* pristine Si(100) in the p(2×2) buckled-dimer reconstruction after an uptake of 0.8 HBr nm⁻², recoil ejection of SiH from the surface, center-of-mass impulse on SiH along the outward normal, with its Si atom 2.02 Å below the highest atom and 3 Si-Si bonds to the substrate, cell area 1.18 nm², T = 0 K: HSE06 on r²SCAN geometries (remark: the same calculation in r2SCAN missed its lab check on differences between elements' cohesive energies) energy to remove a neutral SiH fragment to infinity without any relaxation 6.91 eV
* amorphous HfO₂ slab, bare before O was replaced by 2 Cl at 0.8 per nm², recoil ejection of HfCl from the surface, kick along the outward normal to the entire HfCl group with the ligands it shares with neighbours, 5 Hf–O and 1 Cl–Hf surface bonds, Hf 1.50 Å beneath the top atom, cell area 1.19 nm², 0 K: HSE06 on r²SCAN geometries (remark: not checked against measurements; a learned potential made the glass) energy to remove a neutral HfCl fragment to infinity without any relaxation 20.31 eV